Task: estimate the r²SCAN result for orthorhombic Sc₃Ru in Immm.
Answer: Fermi-level density of states 0.83 per eV per atom

Q: What does r²SCAN give for tetragonal YNiRuP₂ in I4̄m2?
A: The Fermi-level density of states is 0.54 per eV per atom.

Q: What does r²SCAN give for rhombohedral PtAuZn₆ in R3̄m?
A: The Fermi-level density of states is 0.21 per eV per atom.

Q: What does r²SCAN give for SrMgNiGe2 in I-4m2?
A: The Fermi-level density of states is 0.45 per eV per atom.

Q: What does r²SCAN give for tetragonal ordered Ba₀.₅Sr₀.₅In in P4/mmm?
A: The Fermi-level density of states is 0.50 per eV per atom.

Task: estimate the r2SCAN+rVV10 result for rhombohedral Y₈Sn₃BiTe₄ in R3̄m.
Answer: Fermi-level density of states 0.18 per eV per atom

Q: What does r²SCAN give for orthorhombic LaRu₂PN in Cmcm?
A: The Fermi-level density of states is 0.59 per eV per atom.

Q: What does r²SCAN give for orthorhombic ScPd₈Te₂ in Immm?
A: The Fermi-level density of states is 0.59 per eV per atom.

Task: estimate the r²SCAN result for orthorhombic Ag₃Sn in Pmm2.
Answer: Fermi-level density of states 0.30 per eV per atom

Q: What does r²SCAN give for tetragonal CrRh₄ in I4/m?
A: The Fermi-level density of states is 0.90 per eV per atom.

Q: What does r²SCAN give for CaGeAs in P4/nmm?
A: The Fermi-level density of states is 0.26 per eV per atom.

Task: estimate the r²SCAN result for tetragonal Fe₄Ni₁₅As in P4/mmm.
Answer: Fermi-level density of states 0.63 per eV per atom

Task: estimate the r²SCAN result for Nb3Ru4Ge in R-3m.
Answer: Fermi-level density of states 0.71 per eV per atom

Q: What does r²SCAN give for monoclinic Ca₂PtAg in P2₁/m?
A: The Fermi-level density of states is 0.35 per eV per atom.

Q: What does r²SCAN give for orthorhombic DyRu₂SiC in Cmcm?
A: The Fermi-level density of states is 0.45 per eV per atom.

Task: estimate the r²SCAN result for HfCu4Sn in F-43m.
Answer: Fermi-level density of states 0.72 per eV per atom

Q: What does r²SCAN give for tetragonal HfFe₄B₂ in P4₂/mnm?
A: The Fermi-level density of states is 0.48 per eV per atom.

Q: What does r²SCAN give for tetragonal Hf₂RuIr in P4/mmm?
A: The Fermi-level density of states is 0.53 per eV per atom.

Task: estimate the r²SCAN result for rhombohedral Sc₂AsTe in R3m.
Answer: Fermi-level density of states 0.58 per eV per atom

Task: estimate the r²SCAN result for tetragonal GdOsRhSi₂ in I4̄m2.
Answer: Fermi-level density of states 0.31 per eV per atom

Q: What does r²SCAN give for ThCr2Si2-type SmCo₂P₂?
A: The Fermi-level density of states is 0.39 per eV per atom.

Task: estimate the r²SCAN result for monoclinic Mn₂ZnN in C2/m.
Answer: Fermi-level density of states 0.20 per eV per atom

Q: What does r2SCAN+rVV10 give for rhombohedral Tl₄Ce₃InSe₈ in R3̄m?
A: The Fermi-level density of states is 0.33 per eV per atom.

Task: estimate the r²SCAN result for In8Ga in I4/mmm.
Answer: Fermi-level density of states 0.38 per eV per atom